Calculated properties

| Formula | Case | Method | Remark | Result |
|---|---|---|---|---|
| amorphous In-Ga-Zn oxide (In:Ga:Zn = 2:1:2) | In atom (bonded to 4 O; 3.35 Å from the defect) at interstitial H (charge -1; as a hydroxyl; nearest metals Zn at 2.5 Å, In at 2.7 Å, In at 2.8 Å, In at 3.0 Å and Zn at 3.1 Å) | r²SCAN | not checked against measurements; a learned potential made the glass; metals trap two of the electrons, and in HSE06 such forms are almost never as stable as charge +1; includes a lasting rearrangement of the glass; without the cell's charged background, about 0.2 eV higher per unit of positive charge; with the core hole its sign may differ | In 1s binding energy shift without final-state effects, relative to the In average in the defect-free film 0.10 eV; In 1s binding energy shift in the initial-state approximation, relative to the same atom without the defect 0.09 eV |
| acetylacetone (enol) adsorbed on fluorinated α-Al2O3(1-102), with 8.2 terminal F and 8.2 bridging F per nm² | not dissociated, surface concentration 0.82E14 cm-2 | rev-vdW-DF2//r²SCAN+rVV10 | not checked against measurements; the surface is metastable, as it has a lower form; a bond of the surface opens | adsorption energy, negative when adsorption is favourable -2.35 eV |